{"formula": "Ga3CoSc", "sg": "#221", "case": "neutral Ga vacancy (V_Ga) (14-fold site), 30-site supercell, all Δμ = 0 relative to the elemental phases", "xc": "MACE-MPA-0 (machine-learned potential)", "energy of formation [eV]": 1.15}
{"formula": "Mo3HfSe2Te6", "sg": "#156", "case": "substitutional Cl impurity at the Te site (Cl_Te) (site 5 of 6), substitution level 1/24", "xc": "r²SCAN+rVV10", "lattice parameter a [Å]": 3.560, "c lattice constant [Å]": 27.58, "average distance from the impurity site to the 3 nearest atoms [Å]": 2.486, "lattice volume change on a per-atom basis [%]": -0.957}
{"formula": "RuIrCa", "sg": "#74", "xc": "GGA-PBEsol", "N(E) within ~0.4 eV of EF [states/eV per atom]": 1.185, "arithmetic mean of the Voigt and Reuss shear moduli [GPa]": 47.91, "VRH-averaged elastic modulus E [GPa]": 131.4, "polycrystalline Poisson's ratio ν (Hill average)": 0.371, "polycrystalline P-wave velocity [km s⁻¹]": 4.684, "speed of sound (shear waves, polycrystal) [km s⁻¹]": 2.121}
{"formula": "InBaGe", "sg": "#156", "case": "(11-20)-oriented surface, 6.8 Å slab", "xc": "r2SCAN meta-GGA", "N(E) within ~0.2 eV of EF [states/eV per atom]": 0.435}
{"formula": "MoVC", "sg": "#156", "xc": "GGA-PBEsol", "N(E) within ~0.4 eV of EF [states/eV per atom]": 0.492}
{"formula": "Sn2NiFeV2", "sg": "#122", "xc": "r2SCAN meta-GGA", "calculated widest gap in the density of states around EF [eV]": 0.497, "calculated HOMO-LUMO gap [eV]": 0.497}
{"formula": "Zn5Sc4Ca", "sg": "#123", "xc": "PET-OMat-S (machine-learned potential)", "remark": "without LO-TO splitting", "highest Γ-point phonon frequency [1/cm]": 206}
{"formula": "FeBiLa2O6", "sg": "#146", "xc": "GGA-PBEsol", "remark": "doubtful: two programs disagree under PBEsol", "largest atomic spin magnetic moment [Bohr magnetons]": 3.893}
{"formula": "CoFe2Se4", "sg": "C2/m", "case": "(010) surface, 5.2 Å film", "xc": "GGA-PBEsol", "nearest-neighbor distance averaged over all atoms [Å]": 2.290, "geometric slab thickness excluding atomic radii [Å]": 4.029, "minimum atomic pair distance r_min [Å]": 2.246}
{"formula": "In2CoHf6", "sg": "#189", "xc": "GGA-PBEsol", "N(E) within ~0.4 eV of EF [states/eV per atom]": 1.014}
{"formula": "RbAgAu2Se2", "sg": "C2/m", "xc": "SG4", "polycrystalline P-wave velocity [km s⁻¹]": 1.762, "speed of sound (shear waves, polycrystal) [km s⁻¹]": 1.021, "Debye temperature from elastic wave velocities [K]": 110.0}
{"formula": "Sn2Ge6SeTe7", "sg": "#1", "case": "neutral interstitial Sn (Sn_i), 32-site supercell, all Δμ = 0 relative to the elemental phases", "xc": "vdW-DF", "remark": "doubtful: it includes the strain energy of another functional's geometry", "energy of formation [eV]": 3.74}